Calculated properties

Calculations on Pca2₁ HfO₂ with Zr on 25% of cation sites, the dopants filling neighbouring cation planes one after another along b (polarization flipped uniformly in a stress-free Hf₂₄Zr₈O₆₄ cell, Pbcm route with oxygen moving to the other side of the cation planes) with HSE06 on r²SCAN+rVV10 geometries (remark: not checked against measurements) yield a switching barrier of 191.0 meV per formula unit.